First-principles data

orthorhombic CrMnS2 in Imm2 was studied in MACE-MPA-0 (machine-learned potential) (remark: without LO-TO splitting), where its highest-frequency Γ mode without LO–TO splitting equals 246 cm⁻¹. Within PW91, rhombohedral GaInAsN in R3m (remark: without LO-TO splitting) is found to have a highest-frequency Γ mode without LO–TO splitting of 463 cm⁻¹. hexagonal ordered Sn0.5Si0.5C in P63mc (-1% uniaxial strain along [0001]) was studied in DFT-PBE (remark: without LO-TO splitting), where its highest-frequency Γ mode without LO–TO splitting equals 870 cm⁻¹. monoclinic ordered Sn0.125Si0.875 in Pm was studied in DFT-r2SCAN (remark: without LO-TO splitting), where its highest-frequency Γ mode without LO–TO splitting equals 503 cm⁻¹. cristobalite-type boron arsenate (+1.5% biaxial strain in the (110) plane, other dimensions held) was studied in DFT-PBEsol (remark: without LO-TO splitting), where its highest-frequency Γ mode without LO–TO splitting equals 941 cm⁻¹. cubic cuprous oxide (Cu2O) in Pn-3m was studied in rigid-ion Morse (force field) (remark: without LO-TO splitting), where its highest-frequency Γ mode without LO–TO splitting equals 706 cm⁻¹. Experiment gives Cu2O (Pn-3m) a highest zone-centre phonon of 79 meV (Γ4- (Γ15-) mode). Within PET-OMAD-S+D3(BJ) (machine-learned potential), TlGaSeTe in R3m (remark: without LO-TO splitting) is found to have a highest-frequency Γ mode without LO–TO splitting of 242 cm⁻¹. monoclinic AuNi3Sn4 in C2/m was studied in MACE-MPA-0 (machine-learned potential) (remark: without LO-TO splitting), where its highest-frequency Γ mode without LO–TO splitting equals 220 cm⁻¹. Within vdW-DF-cx, Heusler TiFe2Sn (remark: doubtful: the pseudopotential, basis or grid may have caused an error; without LO-TO splitting) is found to have a highest-frequency Γ mode without LO–TO splitting of 287 cm⁻¹. Na6SbBi in P-6m2 (+1% uniaxial strain along [1-100], other dimensions held) was studied in DFT-PBE (remark: without LO-TO splitting), where its highest-frequency Γ mode without LO–TO splitting equals 184 cm⁻¹. tetragonal HfTa3NbC5 in I4mm was studied in SevenNet-l3i5 (machine-learned potential) (remark: without LO-TO splitting), where its highest-frequency Γ mode without LO–TO splitting equals 626 cm⁻¹. Within CHGNet 0.3.0 (machine-learned potential), a nanosheet of gallium telluride (GaTe) (on the lattice of GaSe) (remark: without LO-TO splitting) is found to have a highest-frequency Γ mode without LO–TO splitting of 176 cm⁻¹.